Computed values

crystal	system	method	remark	isotropic component of the ¹⁷⁷Hf hyperfine tensor [MHz]	axial part (A∥ − A_iso)/2 of the ¹⁷⁷Hf hyperfine tensor [MHz]
ferroelectric orthorhombic hafnium dioxide	complex formed by an O self-interstitial and an O self-interstitial (O_i–O_i), charge -1, spin 1/2, about C1 symmetry, nucleus: Hf with 8 O at 2.03 to 2.29 Å, 4.29 Å from the atom with the most spin	PBEsol on HSE06 geometries	this charge is never the stable one; the electron may be partly the host's own; the isotropic part lacks core polarization	6.31	3.94